DFT results

We ran rev-vdW-DF2 on InScTe$_3$ (#36) (-1.5% uniaxial strain along [100]) and found that its elastic strain energy is 1.200 meV per atom and its uniaxial stress (+ tensile, − compressive) is -0.771 GPa.
When Al$_3$PtTi$_2$ (#194) (+3% biaxial strain in the (0001) plane, other dimensions held) is calculated with MACE-MPA-0 (machine-learned potential), the elastic strain energy is 21.89 meV per atom and the avg. in-plane stress (+ = tension) is 6.916 GPa.
We ran r2SCAN+SOC on BaSrHfS4 (Cmmm) (+0.5% biaxial strain in the (001) plane) and found that its elastic strain energy is 0.457 meV per atom and its avg. in-plane stress (+ = tension) is 0.544 GPa.
We ran Stillinger-Weber (force field) on hexagonal diamond silicon (#194) (-3.6% biaxial strain in the (11-20) plane, other dimensions held) and found that its elastic strain energy is 40.14 meV per atom and its avg. in-plane stress (+ = tension) is -9.477 GPa.
When orthorhombic nickel germanide (-1% biaxial strain in the (001) plane) is calculated with PBEsol (remark: doubtful), the elastic strain energy is 2.302 meV per atom.
When AlGa$_2$In$_5$N$_8$ (#156) (+2.25% shear strain between [1-100] and [11-20]) is calculated with r²SCAN, the elastic strain energy is 1.531 meV per atom and the σ$_{shear}$ is 1.562 GPa.
When AuBi$_3$CoCu (#164) (-2.4% biaxial strain in the (11-20) plane, other dimensions held) is calculated with MACE-MPA-0 (machine-learned potential), the elastic strain energy is 13.54 meV per atom and the avg. in-plane stress (+ = tension) is -4.306 GPa.
When Hg$_4$SSe$_2$Te (#160) (-1.5% biaxial strain in the (10-10) plane) is calculated with r²SCAN, the elastic strain energy is 2.573 meV per atom and the avg. in-plane stress (+ = tension) is -0.932 GPa.
We ran CHGNet 0.3.0 (machine-learned potential) on In2SnGeGa2Se6 (Amm2) (+0.75% biaxial strain in the (001) plane) and found that its elastic strain energy is 0.621 meV per atom and its avg. in-plane stress (+ = tension) is 0.493 GPa.
When calcium hydride (#225) (-0.5% biaxial strain in the (001) plane) is calculated with PBEsol, the elastic strain energy is 0.285 meV per atom and the avg. in-plane stress (+ = tension) is -0.532 GPa.
We ran GFN1-xTB (tight binding) on W2TiS5Te (Cm) (-0.5% biaxial strain in the (001) plane) (remark: doubtful: it relaxed to a cell whose proportions differ from the given one's by over 8%) and found that its elastic strain energy is 0.383 meV per atom and its avg. in-plane stress (+ = tension) is -0.729 GPa.
When Ca6SnSiO2 (P4/mmm) (+2.4% biaxial strain in the (110) plane, other dimensions held) is calculated with r²SCAN, the elastic strain energy is 10.89 meV per atom and the avg. in-plane stress (+ = tension) is 3.336 GPa.
We ran PET-MAD-S 1.6 (machine-learned potential) on La4PSe3 (I4/mmm) (+0.75% biaxial strain in the (001) plane) and found that its elastic strain energy is 1.805 meV per atom and its avg. in-plane stress (+ = tension) is 1.342 GPa.
We ran HSE06 on NbAs (I41md) (+2.25% shear strain between [001] and [110]) and found that its elastic strain energy is 1.992 meV per atom and its σ$_{shear}$ is 1.813 GPa.
We ran MACE-MPA-0 (machine-learned potential) on NdPd2Sn2 (I4/mmm) (-3% uniaxial strain along [100], other dimensions held) and found that its elastic strain energy is 6.891 meV per atom and its uniaxial stress (+ tensile, − compressive) is -3.195 GPa.
When Cd$_3$S$_3$TeZn (#156) (+1% uniaxial strain along [11-20]) is calculated with SevenNet-0+D3(BJ) (machine-learned potential), the elastic strain energy is -0.247 meV per atom and the uniaxial stress (+ tensile, − compressive) is 0.113 GPa.
When Cu6Sn (R-3m) (+1.5% biaxial strain in the (10-10) plane) is calculated with GFN1-xTB (tight binding), the elastic strain energy is 1.392 meV per atom and the avg. in-plane stress (+ = tension) is 1.014 GPa.
We ran PBEsol on Al$_3$Zr$_5$ (#140) (-0.75% uniaxial strain along [001]) and found that its elastic strain energy is 0.613 meV per atom and its uniaxial stress (+ tensile, − compressive) is -1.174 GPa.
When Co$_3$CuPt$_3$ (#8) (+2.25% shear strain between [001] and [010]) is calculated with PET-OMat-S (machine-learned potential), the elastic strain energy is 2.277 meV per atom and the σ$_{shear}$ is 2.415 GPa.
We ran CHGNet 0.3.0+D3(BJ) (machine-learned potential) on ClHSTi (#160) (+1.6% biaxial strain in the (0001) plane, other dimensions held) and found that its elastic strain energy is 3.782 meV per atom and its avg. in-plane stress (+ = tension) is 2.809 GPa.
We ran r²SCAN on CaK$_2$Se$_2$ (#164) (+1.6% biaxial strain in the (10-10) plane, other dimensions held) and found that its elastic strain energy is 2.262 meV per atom and its avg. in-plane stress (+ = tension) is 0.766 GPa.
When PbS$_5$Sn$_4$ (#166) (-1.2% uniaxial strain along [0001]) is calculated with PET-OMat-S (machine-learned potential), the elastic strain energy is 0.430 meV per atom and the uniaxial stress (+ tensile, − compressive) is -0.448 GPa.
When AgCdY$_2$ (#123) (+3.6% biaxial strain in the (001) plane) is calculated with r²SCAN (remark: doubtful), the elastic strain energy is 20.10 meV per atom.
When Fe3AlInSi3 (P-1) (+1% biaxial strain in the (001) plane) is calculated with PBEsol, the elastic strain energy is 2.566 meV per atom and the avg. in-plane stress (+ = tension) is 3.259 GPa.